Crystal & Space group & Case & Functional & Remark & Result \\
\hline
Li$_{2}$SiAs$_{2}$ & Pna2$_{1}$ & - & HSE06 & - & calculated minimum direct energy gap 2.11 eV \\
NaCuTe & P63/mmc & - & r²SCAN+rVV10 & - & theoretical density 5.10 g cm⁻³; crystal binding energy relative to isolated atoms 3.16 eV/atom \\
Cs4CuAlTe4 & I222 & - & HSE06 under pressure (with r²SCAN's cells and pressures) & - & HSE06 band gap volume deformation potential -3.34 eV; derivative of the minimum direct HSE06 bandgap with respect to ln V -3.42 eV \\
LiTlAlF$_{5}$ & Cc & - & r2SCAN & - & V/N 13.7 Å³ per atom \\
PrLuO$_{3}$ perovskite & - & - & GW (G₀W₀@r²SCAN) & 4f levels left out & calculated E$_{g}$ 6.74 eV \\
RbCrTi3O8 & Cm & - & r²SCAN+rVV10 & - & E$_{form}$ -3.09 eV/atom \\
Li$_{2}$MgSiO$_{4}$ & I-4 & - & DD-r²SCANH & - & energy by which the lowest direct gap exceeds the band gap with the DD-r2SCANH functional 0.53 eV \\
RbCoF$_{4}$ & P4/mmm & - & r2SCAN & - & calculated E$_{g}$ 1.26 eV \\
Sr$_{2}$PtIrO$_{5}$ & P4/m & no spin & r2SCAN & - & bulk elastic modulus 167 GPa \\
SrLaNiO4 & Cmmm & - & r²SCAN+U & - & E$_{form}$ -2.67 eV/atom \\
YMgInCl$_{6}$ & P312 & - & r²SCANh & - & calculated minimum direct energy gap 4.49 eV; theoretical density 2.68 g cm⁻³; energy above the lowest-energy combination of other phases 72 meV/atom \\
LaPtGa & P-62m & - & r2SCAN & - & V/N 21.7 Å³ per atom \\